First-principles data

formula & system & functional & remark & result \\
\hline
5-layer stack of InSe in AbbA BccB CaaC AbbA CaaC stacking & bottom-up stacking notation, uppercase anions & r²SCAN+rVV10 & not checked against measurements & mean electrostatic potential at layer 2's atoms minus layer 1's (from the bottom) 13.5 mV; electron transfer upward from layer 1 to layer 2 0.19 ×10¹² cm⁻²; mean electrostatic potential at layer 3's atoms minus layer 2's (from the bottom) 0.5 mV; electron transfer upward from layer 2 to layer 3 0.28 ×10¹² cm⁻²; mean electrostatic potential at layer 4's atoms minus layer 3's (from the bottom) -2.6 mV; electron transfer upward from layer 3 to layer 4 0.34 ×10¹² cm⁻² \\
4 layers of GaS stacked AbbA CaaC AbbA BaaB (anion sites in capitals) & bottom-up stacking notation, uppercase anions & DFT (LDA) & not checked against measurements & mean electrostatic potential at layer 2's atoms minus layer 1's (from the bottom) 30.2 mV; mean electrostatic potential at layer 3's atoms minus layer 2's (from the bottom) -24.3 mV; mean electrostatic potential at layer 4's atoms minus layer 3's (from the bottom) -5.6 mV \\